DFT results

1. α-GeSe, tungsten substituting for germanium (W_{Ge}): HSE06 hybrid DFT (remark: this charge state isn't settled) nearest-neighbour distance d_NN of W (neighbour: Ge), charge -2 2.46 Å, W displacement from the ideal lattice site, charge state -2 0.92 Å
2. monoclinic (P21/c) ZrO2 with Y on 6.25% of the cation sites and compensating vacancies on 1.56% of the O sites, stress-free, one quasi-random Zr30Y2O63 cell: r2SCAN+rVV10 average dynamical charge of Y, Born (transverse) 3.93 e, average dynamical charge of Zr, Born (transverse) 5.26 e, average dynamical charge of O, Born (transverse) -2.63 e
3. Al (Fm-3m), Ti-Ti pair (Ti on Al's site), 108-site supercell, 4.96 Å apart, on lattice sites 4.88 Å apart, sharing 2 host neighbours: RPBE on rescaled r2SCAN geometries (remark: the same calculation in r2SCAN missed its lab check on indium's pairs in Cu and Ag; takes r2SCAN's k-mesh correction, which is too large for this functional) E_b (positive if bound) 0.008 eV
4. 4H-SiC (P6_3mc), chromium substituting for silicon (Cr_{Si}), 2b site, CN = 4 (C), d_avg = 1.89 Å: DD-RSH-CAM (remark: a charge may not be stable; this method missed its lab check) lowest charge state that is stable -2 e
5. SiMe3(NMe2) adsorbed on bare rutile TiO2(110), coverage 0.87 × 10¹⁴ cm⁻², molecular state: rev-vdW-DF2//r2SCAN+rVV10 (remark: not checked against measurements; depends on the slab's thickness) energy of adsorption, negative when adsorption is favorable -0.92 eV
6. the gas-phase dissociative ionization e⁻ + CHF2OCH3 → CHF2O⁺ (rearranged) + CH3 + 2 e⁻, parent molecule: difluoromethyl methyl ether: CCSD(T)//ωB97X-D3(BJ) 0 K thermochemical limit for the reaction 11.28 eV
7. amorphous SiO2 with 1.4 free OH per nm², etch step (*O)3Si(OH) + HF(g) → (*O)3SiF + H2O(g) (HF replacing OH), at the Si that starts bonded to O at 1.62, O at 1.63, O at 1.65 and O at 1.66 Å, whose 1.62 Å bond breaks, 1.45 nm² cell: r2SCAN+rVV10 (remark: not checked against measurements; one patch of a glass that a learned potential made; one site of one small amorphous model; the surface is metastable, as it has a lower form) binding energy of the reactant to the surface (negative if bound) -0.49 eV, reaction energy ΔE_r (free reactants → free products) -0.40 eV, reaction energy ΔE_r (free reactants to adsorbed products, desorption excluded) -0.63 eV, desorption energy of the gas-phase product 0.23 eV
8. solid Al(C7H9N)Cl3 (C7H9N has SMILES Cc1cncc(C)c1), molecular crystal, space group P-1, 2 formula units per primitive cell, hypothetical packing copied from the Ga analogue: rev-vdW-DF2 (remark: this method missed its lab check on differences between like compounds) ZPE(gas) − ZPE(crystal) -3.7 kJ/mol
9. wurtzite Al0.67Sc0.33N containing 4.17 at.% indium relative to total cations, fully relaxed, single Al30Sc16In2N48 SQS, single domain: r2SCAN+rVV10 piezoelectric tensor component e33 at fixed internal coordinates -0.53 C/m², e33 − e33^(0), with e33^(0) the clamped-ion term 3.01 C/m², C33 at fixed internal atomic coordinates 359 GPa
10. C2H4 on Ru(10-15): detailed balance with unit sticking on optB88-vdW//rev-vdW-DF2 (remark: the same calculation in rev-vdW-DF2 missed its lab check on binding energies) log10 k_des (s⁻¹) at 200 °C -1.4, log10 k_des (s⁻¹) at 300 °C 1.7, log10 k_des (s⁻¹) at 400 °C 3.8
11. Ag dissolved interstitially in a-Si:H with 10% H, net charge -1, Fermi energy at midgap, cell average over ground-state sites: PBEsol on r2SCAN geometries (remark: not checked against measurements; a learned potential made the glass) solution energy relative to bulk Ag 0.17 eV, solution energy referenced to the isolated Ag atom -2.92 eV
12. native copper oxide modeled as Cu2O(100) with 5.6 bridging OH nm⁻², reaction O-H* + MoO2Br2 → O-MoOBr2(OH)*, 1.43 nm² of surface per supercell: rev-vdW-DF2//r2SCAN+rVV10 (remark: not checked against measurements) reaction energy with the products still adsorbed and the surface annealed, referenced to the separated reactants -1.18 eV
13. amorphous WO3 with 4.1 OH per nm² (a model of tungsten's native oxide), full inhibitor layer of (dimethylamino)trimethylsilane (bound by SiMe3(NMe2) + H* → SiC3H9* + C2H7N), 1.46 nm² cell, 2.7 molecules per nm²: HSE06-D3(BJ)//r2SCAN+rVV10 (remark: r2SCAN+rVV10 missed its lab check on layers' densities and losses; one patch of a glass that a learned potential made; sensitive to the site) mean reaction energy, ΔE_rxn, per molecule -1.06 eV, reaction energy for returning the most weakly bound molecule to the layer -0.54 eV
14. aqueous Si–N hydrolysis of the Si(NH2)2F-NHSiH3 cluster model of SiN_x with water as the attacking species, extra explicit H2O: 6, medium: pure water, mechanism: associative: LC-ωPBE-D3(BJ)/SMD//B3LYP-D4 (remark: this method missed its lab check; in ωB97M-V/SMD it lies below a neighboring minimum, so is no barrier from that side) Gibbs free energy of the second transition state (H transfer) relative to the separated reactants at 25 °C 49.9 kJ/mol, G(TS3, 2 H transfers) − ΣG(isolated reactants) at 25 °C 46.8 kJ/mol, ΔG (separated reactants → TS5, H transfer, T = 25 °C) 8.2 kJ/mol
15. the gas-phase dissociative electron attachment e⁻ + Ge(NHMe)(NEtMe) → Ge(NEtMe)⁻ + NHMe: B2GP-PLYP-D3(BJ)//ωB97X-D3(BJ) (remark: not checked against measurements; a ground state's spin is unsure) 0 K thermochemical limit for the reaction 3.04 eV
16. paratellurite (TeO2), boron substituting for tellurium (B_{Te}): r2SCAN meta-GGA (remark: this charge state isn't settled) Bader charge of the B atom in charge state +1 2.42 e, Bader charge of the B atom in charge state -1 2.43 e, Bader charge of the B atom in charge state -3 2.42 e